Computed values

crystal	space group	functional	result
YMnCoP2	I-4m2	r2SCAN meta-GGA	colour CIELAB (L*) 73; colour CIELAB (a*) 1; colour CIELAB (b*) 7; colour CIELAB (C*) 7
C17H12BrNO	P-1	r2SCAN+rVV10	mean Bader charge (C) 0.08 e; mean Bader charge (H) 0.11 e; mean Bader charge (O) -1.24 e; mean Bader charge (N) -1.32 e; mean Bader charge (Br) -0.11 e
BaMg8Al4	I4/mmm	r2SCAN meta-GGA	colour CIELAB (L*) 91; colour CIELAB (a*) -1; colour CIELAB (b*) 0.00; colour CIELAB (C*) 1
LaNb2Ni9	R-3m	r2SCAN meta-GGA	electrons per atom (filled shells, La 5d) 2.7; band centre from the Fermi level (filled shells, La 5d) -2.94 eV; electrons per atom (filled shells, La 4f) 0.3; band centre from the Fermi level (filled shells, La 4f) -1.90 eV; electrons per atom (filled shells, Nb 4d) 4.3; band centre from the Fermi level (filled shells, Nb 4d) -2.66 eV
SrSn4Te6	P1	r2SCAN+rVV10	energy above hull 101 meV/atom; cohesive energy 3.29 eV/atom; density 5.76 g/cm³; formation energy with spin-orbit coupling -0.475 eV/atom
CaPd2Sb	R-3m	r2SCAN meta-GGA	mean Bader basin volume (Ca) 14.2 Å³; mean Bader basin volume (Pd) 22.7 Å³; mean Bader basin volume (Sb) 27.0 Å³
Fe5CoPt2	I4/mmm	r2SCAN meta-GGA	nearest neighbours (Fe–Co) 2.58 Å; nearest neighbours (Fe–Fe) 2.58 Å; nearest neighbours (Fe–Pt) 2.58 Å
ScMgIr2	P4/mmm	r2SCAN meta-GGA	nearest neighbours (Mg–Ir) 2.73 Å; nearest neighbours (Sc–Ir) 2.73 Å